Simulation summary

SevenNet-0 (machine-learned potential) gives tetragonal intermetallic WMo$_5$Al$_2$ in P-4m2, tetragonal a softest optical mode frequency at q = 0 (negative if unstable) of 112.7 cm-1.

DFT (r2SCAN) predicts that tetragonal Cd$_2$InTlF$_4$Cl$_2$ in I4mm, tetragonal has a softest optical mode frequency at q = 0 (negative if unstable) of 43.40 cm-1, a mean electronic dielectric constant ε$_∞$ of 3.454 and a polarization-averaged long-wavelength refractive index of 1.858.

DFT-PBEsol predicts that orthorhombic disilicon dinitride oxide in Cmc2$_1$, orthorhombic (biaxial ε$_∥$ = -1.5%, (010) plane) has a softest optical mode frequency at q = 0 (negative if unstable) of 187.8 cm-1, an isotropic average of the lattice thermal conductivity tensor at 300 K of 71.94 W/(m K) and an orientation-averaged phonon thermal conductivity at 300 K for isotopically pure material of 72.92 W/(m K).

DFT (r2SCAN) predicts that tetragonal Cu$_2$ZnCl$_4$ (copper zinc chloride) in P-42m, tetragonal (in the unit cell of Cu$_2$ZnBr$_4$) has a softest optical mode frequency at q = 0 (negative if unstable) of 37.59 cm-1.

HISS predicts that tetragonal intermetallic WRu$_2$Ni in I4/mmm, tetragonal (remark: doubtful: it relaxed to a cell whose proportions differ from the given one's by over 8%) has a softest optical mode frequency at q = 0 (negative if unstable) of 163.2 cm-1.

hybrid DFT (HSE06) gives tetragonal Ti$_2$Hf$_2$CN$_3$ in P4mm, tetragonal a softest optical mode frequency at q = 0 (negative if unstable) of 116.1 cm-1.

DFT-PBEsol predicts that rhombohedral Al$_5$P$_3$BiSb in R3m, rhombohedral has a softest optical mode frequency at q = 0 (negative if unstable) of 30.57 cm-1.

DFT (r2SCAN) predicts that tetragonal InGa$_5$Sb$_6$ (indium gallium antimonide) in P-4m2, tetragonal has a softest optical mode frequency at q = 0 (negative if unstable) of 37.00 cm-1, an isotropic average of the lattice thermal conductivity tensor at 300 K of 17.01 W/(m K), a phonon thermal conductivity κ$_{ph}$ in the plane normal to c at 300 K of 18.95 W/(m K), a c-axis κ$_{lat}$ at 300 K of 13.13 W/(m K) and an orientation-averaged phonon thermal conductivity at 300 K for isotopically pure material of 17.26 W/(m K).

DFT (r2SCAN) predicts that monoclinic SnCdSr$_4$P$_2$As$_2$ in Pm, monoclinic has a softest optical mode frequency at q = 0 (negative if unstable) of 38.17 cm-1.

DFT-PBEsol predicts that orthorhombic Tl$_2$H$_2$I$_3$Br in Fmm2, orthorhombic (under biaxial strain of +1% in the (001) plane, other dimensions fixed) has a softest optical mode frequency at q = 0 (negative if unstable) of 18.88 cm-1.

DFT (r2SCAN) predicts that tetragonal beryllium telluride in P4$_2$/mnm, tetragonal has a softest optical mode frequency at q = 0 (negative if unstable) of 23.93 cm-1, an isotropic average of the lattice thermal conductivity tensor at 300 K of 26.96 W/(m K), a phonon thermal conductivity κ$_{ph}$ in the plane normal to c at 300 K of 21.24 W/(m K), a c-axis κ$_{lat}$ at 300 K of 38.40 W/(m K) and an orientation-averaged phonon thermal conductivity at 300 K for isotopically pure material of 32.88 W/(m K).

DFT-PBEsol gives orthorhombic Pb$_3$Ge$_5$ (lead germanide) in Pmm2, orthorhombic a softest optical mode frequency at q = 0 (negative if unstable) of 19.26 cm-1.

SevenNet-0 (machine-learned potential) predicts that orthorhombic HfNb$_2$WN$_4$ (hafnium niobium tungsten nitride) in Pmm2, orthorhombic has a softest optical mode frequency at q = 0 (negative if unstable) of -47.37 cm-1.

DFT (r2SCAN) gives tetragonal intermetallic Pt$_2$CoIn in P4/mmm, tetragonal a softest optical mode frequency at q = 0 (negative if unstable) of 90.02 cm-1.

DFT-PBEsol predicts that trigonal Sc$_3$Te$_2$Se in P-3m1, trigonal (-4.5% strain applied along the [0001] axis) has a softest optical mode frequency at q = 0 (negative if unstable) of 104.4 cm-1.

PET-OMat-S (machine-learned potential) predicts that hexagonal dinickel germanide in P6$_3$/mmc, hexagonal (biaxial ε$_∥$ = +2%, (0001) plane) has a softest optical mode frequency at q = 0 (negative if unstable) of 71.48 cm-1.

DFT (r2SCAN) predicts that Rb2GeSeTe in P21/m (on the lattice of K2GeSeTe) has a softest optical mode frequency at q = 0 (negative if unstable) of 17.60 cm-1, a mean electronic dielectric constant ε$_∞$ of 5.987 and a polarization-averaged long-wavelength refractive index of 2.447.

Experimentally, unstrained MgSiO3 (enstatite, Pbca) has a thermal conductivity of 4.5 W/(m K) (298 K, average of literature measurements, mostly 20-35 C). DFT (r2SCAN) gives magnesium metasilicate ilmenite (+4.5% strain applied along the [0001] axis) a softest optical mode frequency at q = 0 (negative if unstable) of 255.2 cm-1, an isotropic average of the lattice thermal conductivity tensor at 300 K of 18.39 W/(m K), a phonon thermal conductivity κ$_{ph}$ in the plane normal to c at 300 K of 21.45 W/(m K), a c-axis κ$_{lat}$ at 300 K of 12.27 W/(m K) and an orientation-averaged phonon thermal conductivity at 300 K for isotopically pure material of 18.67 W/(m K).

DFT (r2SCAN) predicts that cubic YGaF$_6$ (yttrium gallium fluoride) in Fm-3m, cubic (under biaxial strain of +2% in the (001) plane, other dimensions fixed) has a softest optical mode frequency at q = 0 (negative if unstable) of 54.21 cm-1, a mean electronic dielectric constant ε$_∞$ of 1.957, a polarization-averaged long-wavelength refractive index of 1.399 and a birefringence (n$_e$ − n$_o$) of -0.002.

DFT-PBEsol gives cubic silver(I) arsenate in P-43n, cubic a softest optical mode frequency at q = 0 (negative if unstable) of -38.69 cm-1.

DFT (r2SCAN) gives TiVCo2As2 in P-4m2 a softest optical mode frequency at q = 0 (negative if unstable) of 146.3 cm-1.

DFT-PBEsol predicts that Rb3SbTe3 in R3m (on the lattice of Cs3SbTe3) has a softest optical mode frequency at q = 0 (negative if unstable) of 36.87 cm-1.

DFT-PBEsol predicts that NiTiAl2 in P3m1 has a softest optical mode frequency at q = 0 (negative if unstable) of 84.85 cm-1, a ρ$_{ph}$(300 K) in the ab plane of 124.5 micro-ohm cm, a c-axis resistivity due to electron-phonon scattering at 300 K of 91.09 micro-ohm cm, a λ of 0.842 and an electron MFP at 300 K of 2.149 nm.

DFT (r2SCAN) gives orthorhombic AlB$_3$AsSb$_3$ in Pmm2, orthorhombic a softest optical mode frequency at q = 0 (negative if unstable) of 96.60 cm-1.